First-principles data

According to r2SCAN, Ag2InAlO4 in P-3m1 (at 300 K) has a grain-interior phonon thermal conductivity parallel to a at 100 nm grain size of 10 W/m·K, a κ$_{L}$ ∥ b (within one 100 nm grain) of 10 W/m·K and a phonon thermal conductivity in the c direction inside one 100 nm grain of 8.8 W/m·K. At the r2SCAN level, SrSiO3 in P212121 shows a conduction-band Fröhlich electron–phonon coupling constant of 3.22, an e⁻ polaron binding energy of 157 meV, a m*$_{pol}$ (electron) of 0.89 mₑ and a mean longitudinal optical phonon energy of 47 meV. According to r2SCAN, Gd3BiO7 in Cmcm has a 1D u$_{rms}$(Gd) at 0 K of 0.032 Å, a 1D u$_{rms}$(Bi) at 0 K of 0.026 Å and a 1D u$_{rms}$(O) at 0 K of 0.058 Å. At the r2SCAN level, LaZnBiO in P4/nmm (remark: may be too low, without LO-TO splitting) shows a highest phonon frequency ω$_{max}$ of 472 cm^-1.